Calculated properties

When a monoclinic C12H6KN4O2S(10-1) slab (No. 11) (H termination above H, C, a half-occupied layer of H, C, H, C, CH and N) is calculated with r2SCAN+rVV10, the cleavage energy is 16.5 meV/Å² and the direction-averaged surface stress (tensile positive) is -0.1 N/m.
When monoclinic indium orthovanadate (No. 12) is calculated with r2SCAN, the shortest V–O distance is 1.66 Å and the shortest In–O distance is 2.09 Å.
We ran HSE06 on a tetragonal Ag2O12SrV4(110) slab (No. 125) (a half-occupied layer of SrAg termination above 2 O, from the bulk band edges) and found that its IP is 6.01 eV.
When a trigonal IrO6SrTe(0001) slab (No. 149) (a half-occupied layer of Sr termination above 3 O) is calculated with r2SCAN, the specific surface energy is 0.88 J/m².